At the r2SCAN+rVV10 on rescaled r2SCAN geometries level, I trapped at a vacancy in Pd (space group Fm-3m) (vacancies in equilibrium, under 1 bar each of HI and H2, if no compound forms) (remark: not checked against measurements; run without spin, though r2SCAN would give the crystal moments) shows a common logarithm of the equilibrium I-to-host atom ratio in solid solution at 100 °C of -10.3, a common logarithm of the equilibrium I-to-host atom ratio in solid solution at 400 °C of -7.8 and a common logarithm of the equilibrium I-to-host atom ratio in solid solution at 800 °C of -6.5.
At the r²SCAN level, I_i in TiSi (space group Pnma, No. 62) (I takes a site of Si and pushes that atom out, under 1 bar of I2, if no compound forms) (remark: not checked against measurements; the lowest interstitial has a host atom off its site, which may take a high barrier to reach; in the undisturbed crystal it would dissolve less, bind to vacancies much more strongly and perhaps move faster; the small cell strains the interstitial, raising its energy) shows a common logarithm of the equilibrium I-to-host atom ratio in solid solution at 100 °C of -117.3, a common logarithm of the equilibrium I-to-host atom ratio in solid solution at 400 °C of -67.2 and a common logarithm of the equilibrium I-to-host atom ratio in solid solution at 800 °C of -43.9.
At the r²SCAN level, I_i in NiAl (space group Pm-3m, No. 221) (I takes a site of Al and pushes that atom out, under 1 bar each of HI and H2, if no compound forms) (remark: not checked against measurements; the lowest interstitial has a host atom off its site, which may take a high barrier to reach; the small cell strains the interstitial, raising its energy) shows a common logarithm of the equilibrium I-to-host atom ratio in solid solution at 100 °C of -140.5, a common logarithm of the equilibrium I-to-host atom ratio in solid solution at 400 °C of -79.5 and a common logarithm of the equilibrium I-to-host atom ratio in solid solution at 800 °C of -51.1.
At the PBEsol on rescaled r2SCAN geometries level, I_i in HfN (space group Fm-3m, No. 225) (I takes a site of N and pushes that atom out, under 1 bar of I2, if no compound forms) (remark: not checked against measurements; the lowest interstitial has a host atom off its site, which may take a high barrier to reach; the small cell strains the interstitial, raising its energy) shows a common logarithm of the equilibrium I-to-host atom ratio in solid solution at 100 °C of -192.9, a common logarithm of the equilibrium I-to-host atom ratio in solid solution at 400 °C of -108.9 and a common logarithm of the equilibrium I-to-host atom ratio in solid solution at 800 °C of -69.9.